Calculated properties

Calculations on a neutral S vacancy (site 2 of 3) in In2Ga2S3Se (R3m) (32-atom cell, from the pure elements) with r2SCAN+D4 yield a ΔEf of 2.57 eV. With r2SCAN, we obtain for the neutral point defect Va_K in KInH (R3̄m, rhombohedral) (24-atom simulation cell, with respect to the elemental phases) a ΔEf of 1.12 eV. Calculations on the neutral point defect Kᵢ in KCdSbCl₆ (P312, trigonal) (27-atom simulation cell, with respect to the elemental phases) with PBEsol (remark: doubtful: two programs disagree under PBEsol) yield a ΔEf of -0.70 eV. Calculations on the neutral point defect Mg_Ga in MgPt₂Ga (P6₃/mmc, hexagonal) (32-atom simulation cell, with respect to the elemental phases) with r2SCAN+SOC (remark: doubtful: it includes the strain energy of another functional's geometry) yield a ΔEf of 0.17 eV. Calculations on a neutral Mg vacancy (6-fold site) in BaMg2 (P63/mmc) (36-atom cell, Ba-rich) with SCAN (remark: doubtful: it includes the strain energy of another functional's geometry) yield a ΔEf of 0.90 eV. Calculations on a neutral W-on-Mo antisite in Ta2WMo (Fm-3m) (32-atom cell, from the pure elements) with PET-OMat-S (machine-learned potential) yield a ΔEf of 0.18 eV. With r2SCAN, we obtain for the neutral point defect Se_S in Hf₄SeS (P6̄m2, hexagonal) (24-atom simulation cell, with respect to the elemental phases) a ΔEf of 0.83 eV. Calculations on the neutral point defect Pd_La (next to 8 Cu and 4 Pd) in La₂PdCu₃ (Fmmm, orthorhombic) (36-atom simulation cell, with respect to the elemental phases) with HSE06 (remark: doubtful: it includes the strain energy of another functional's geometry) yield a ΔEf of 1.77 eV. Calculations on the neutral point defect Siᵢ in Ca₂Pd₄Ge₃Si (P4̄m2, tetragonal) (30-atom simulation cell, with respect to the elemental phases) with SevenNet-0 (machine-learned potential) yield a ΔEf of 1.15 eV. With PBEsol, we obtain for the neutral point defect Va_Te (site 4 of 6) in Cd₄Zn₃SeTe₆ (R3m, rhombohedral) (42-atom simulation cell, with respect to the elemental phases) a ΔEf of 2.31 eV. With MS-PBEl, we obtain for the neutral point defect Ag_Au (site 1 of 3) in Sr₂Au₄AgGa₃ (C222, orthorhombic) (30-atom simulation cell, with respect to the elemental phases) (remark: doubtful: it includes the strain energy of another functional's geometry) a ΔEf of 0.58 eV. Calculations on the neutral point defect Va_Se (site 3 of 7) in Ti₂Sn₂SSe₇ (P3m1, trigonal) (36-atom simulation cell, with respect to the elemental phases) with r2SCAN+D3(BJ) yield a ΔEf of 1.51 eV. With r2SCAN, we obtain for the neutral point defect Va_Sr in Sr₂Rh₄CuSb₃ (P4̄m2, tetragonal) (30-atom simulation cell, with respect to the elemental phases) a ΔEf of 3.55 eV. Calculations on the neutral point defect S_Hf in Hf₂Zr₂NbS₁₀ (P3̄m1, trigonal) (45-atom simulation cell, with respect to the elemental phases) with HSE06+D3(BJ) (remark: doubtful: it includes the strain energy of another functional's geometry) yield a ΔEf of 7.11 eV. With PBEsol, we obtain for the neutral point defect Pd_Y in Mg₃Y₃PdCuAl (P3, trigonal) (27-atom simulation cell, with respect to the elemental phases) a ΔEf of 0.74 eV. With BEEF-vdW, we obtain for the neutral point defect Bᵢ in Mg₂Au₉Zn (P4/mmm, tetragonal) (24-atom simulation cell, with respect to the elemental phases) (remark: doubtful: it includes the strain energy of another functional's geometry) a ΔEf of 2.55 eV.